RPBE on rescaled r2SCAN geometries gives diffusion of interstitial Cl in vanadium nitride (P-6m2, #187) (resting state: Cl_N + kicked-out N) (remark: not checked against measurements; the lowest interstitial has a host atom off its site, which may take a high barrier to reach; in the undisturbed crystal it would dissolve less, bind to vacancies much more strongly and perhaps move faster; the small cell strains the interstitial, raising its energy; the small cell strains the saddle, raising its energy; a lower path may have been missed) a migration barrier for diffusion along [001] (without zero-point energy) of 4.61 eV and a migration barrier for diffusion along [001] (with zero-point energy from r2SCAN) of 4.60 eV.